DFT results

Q: What does DFT (r2SCAN) give for a-ZnO–Al$_{2}$O$_{3}$ (85.7 mol% ZnO, 14.3 mol% Al$_{2}$O$_{3}$) (remark: a learned potential made the glass)?
A: The static relative permittivity is 12.6.

Q: What does DFT (r2SCAN) give for a-Sn₀.₆₄In₀.₂₆Zn₀.₁O₁.₇₇ (remark: a learned potential made the glass)?
A: The static relative permittivity is 15.4.

Q: What does DFT (r2SCAN) give for a-Si₀.₆₈Ca₀.₂₅Zn₀.₀₇O₁.₆₈ (remark: a learned potential made the glass)?
A: The static relative permittivity is 6.26.

Q: What does DFT (r2SCAN) give for a-Sn₀.₅₃In₀.₄Zn₀.₀₇O₁.₇₃ (remark: a learned potential made the glass)?
A: The static relative permittivity is 14.8.

Q: What does DFT (r2SCAN) give for a-Ge₂₇Sb₂₂Se₅₁ (remark: a learned potential made the glass)?
A: The static relative permittivity is 22.1.

Task: estimate the DFT (r2SCAN) result for a-SiMgLaOxNy (Si:Mg:La = 53:39:8, O:N = 85:15) (remark: a learned potential made the glass).
Answer: static relative permittivity 9.02

Q: What does DFT (r2SCAN) give for a-La₀.₃₉Nb₀.₃₃Ti₀.₂₈O₁.₉₇ (remark: a learned potential made the glass)?
A: The static relative permittivity is 25.9.

Task: estimate the DFT (r2SCAN) result for a-In₀.₇₅Si₀.₁₄Sn₀.₁₁O₁.₆₂₅ (remark: a learned potential made the glass).
Answer: static relative permittivity 15.2

Task: estimate the DFT (r2SCAN) result for a-Ge₁₅S₂₁Se₆₄ (remark: a learned potential made the glass).
Answer: static relative permittivity 6.85

Task: estimate the DFT (r2SCAN) result for a-Si–C–N–H (64 at.% Si, 20 at.% C, 8 at.% N and 8 at.% H, ρ = 2.433 g/cm³) (remark: a learned potential made the glass).
Answer: static relative permittivity 14.0

Task: estimate the DFT (r2SCAN) result for amorphous As39Ge13Se48 (remark: a learned potential made the glass).
Answer: static relative permittivity 10.4

Q: What does DFT (r2SCAN) give for a-HfLaZrOxNy (Hf:La:Zr = 77:15:8, O:N = 60:40) (remark: a learned potential made the glass)?
A: The static relative permittivity is 24.5.

Task: estimate the DFT (r2SCAN) result for a-SiO$_{2}$–La$_{2}$O$_{3}$–HfO$_{2}$ (58.8 mol% SiO$_{2}$, 17.6 mol% La$_{2}$O$_{3}$, 23.5 mol% HfO$_{2}$) (remark: a learned potential made the glass).
Answer: static relative permittivity 12.2

Task: estimate the DFT (r2SCAN) result for a-Al₀.₃₅Ti₀.₀₇Te₀.₅₈O₁.₈₂₅ (remark: a learned potential made the glass).
Answer: static relative permittivity 16.2

Q: What does DFT (r2SCAN) give for a-SiCaOxNy (Si:Ca = 70:30, O:N = 66:34) (remark: a learned potential made the glass)?
A: The static relative permittivity is 8.73.

Task: estimate the DFT (r2SCAN) result for a-SiMgBOxNy (Si:Mg:B = 80:13:7, O:N = 21:79) (remark: a learned potential made the glass).
Answer: static relative permittivity 8.62

Task: estimate the DFT (r2SCAN) result for a-SiMgOxNy (Si:Mg = 81:19, O:N = 31:69) (remark: a learned potential made the glass).
Answer: static relative permittivity 8.25

Task: estimate the DFT (r2SCAN) result for a-Zn₀.₃₃Mg₀.₃In₀.₂₉Hf₀.₀₈O₁.₂₂₅ (remark: a learned potential made the glass).
Answer: static relative permittivity 13.5

Q: What does DFT (r2SCAN) give for a-Si₀.₇₉Ti₀.₁₆Mg₀.₀₅O₁.₉₅ (remark: a learned potential made the glass)?
A: The static relative permittivity is 4.71.

Q: What does DFT (r2SCAN) give for amorphous Si61Y39 oxynitride with 14% N (remark: a learned potential made the glass)?
A: The static relative permittivity is 10.9.

Task: estimate the DFT (r2SCAN) result for a-Ga₀.₅₁Si₀.₃Zn₀.₁₉O₁.₅₅₅ (remark: a learned potential made the glass).
Answer: static relative permittivity 9.01

Task: estimate the DFT (r2SCAN) result for a-In₀.₅₄Ga₀.₂₅Sn₀.₂₁O₁.₆ (remark: a learned potential made the glass).
Answer: static relative permittivity 14.7

Q: What does DFT (r2SCAN) give for a-As₄₉Se₅₁ (remark: a learned potential made the glass)?
A: The static relative permittivity is 12.0.

Q: What does DFT (r2SCAN) give for a-SiCaYOxNy (Si:Ca:Y = 72:17:11, O:N = 80:20) (remark: a learned potential made the glass)?
A: The static relative permittivity is 8.38.

Task: estimate the DFT (r2SCAN) result for amorphous Ta51Hf28Si21 oxide (remark: a learned potential made the glass).
Answer: static relative permittivity 14.5

Task: estimate the DFT (r2SCAN) result for a-HfYLaSiOxNy (Hf:Y:La:Si = 31:29:26:14, O:N = 81:19) (remark: a learned potential made the glass).
Answer: static relative permittivity 19.8

Task: estimate the DFT (r2SCAN) result for a-Al₀.₆₃Zr₀.₃₇O₁.₆₈₅ (remark: a learned potential made the glass).
Answer: static relative permittivity 14.0

Task: estimate the DFT (r2SCAN) result for a-Al₀.₈Ge₀.₂O₁.₆ (remark: a learned potential made the glass).
Answer: static relative permittivity 8.55

Task: estimate the DFT (r2SCAN) result for amorphous Hf52Y24Ta13Ti11 oxide (remark: a learned potential made the glass).
Answer: static relative permittivity 19.0

Task: estimate the DFT (r2SCAN) result for a-LaSiOxNy (La:Si = 60:40, O:N = 53:47) (remark: a learned potential made the glass).
Answer: static relative permittivity 20.3

Q: What does DFT (r2SCAN) give for a-Sn₀.₅₁Si₀.₂₆Zn₀.₁₂Ga₀.₁₁O₁.₈₂₅ (remark: a learned potential made the glass)?
A: The static relative permittivity is 10.9.

Task: estimate the DFT (r2SCAN) result for a-Zr₀.₅₄Hf₀.₄₆O₂ (remark: a learned potential made the glass).
Answer: static relative permittivity 19.6